Computed values

Compound & Symmetry & Case & Functional & Remark & Result \\
\hline
Ba$_2$InO$_3$Br & P4/nmm & - & DFT-PBEsol & - & lowest q = 0 optical phonon frequency ν$_{opt}$ (minus sign if imaginary) 37.39 1/cm; ε$_∞$ (isotropic average) 4.450; isotropically averaged refractive index n(λ → ∞) 2.110 \\
delafossite YCuO$_2$ & R$\bar{3}$m & under uniaxial strain of +2% in the [11$\bar{2}$0] direction, other dimensions fixed & r2SCAN+D3(BJ) & without LO-TO splitting & top zone-centre optical mode 674 1/cm \\